First-principles data

DFT (PBEsol) gives LaInTe2 [Amm2] an a of 4.633 Å, a lattice constant b of 4.368 Å, a unit cell dimension c of 11.87 Å, a crystal density of 7.036 g/cc and a mean nearest-neighbour distance of 3.039 Å.
r2SCAN meta-GGA predicts that tetragonal CsNa2BN2 [I4/mmm, no. 139] (remark: doubtful) has a harmonic average of the effective mass of holes over crystal directions of 2.844 m_e.
In experiments on S (Fddd), the band gap is 2.6 eV (300 K). GW (G0W0@r²SCAN) gives S [C2221] a calculated bandgap energy of 3.10 eV.
DFT-LDA predicts that trigonal Ti3S4Se2 [P3m1, no. 156] (on the lattice of Hf3S4Se2) (remark: doubtful: the gap is so narrow that the bands may be crossed or inverted) has a calculated minimum vertical band gap of 0.108 eV.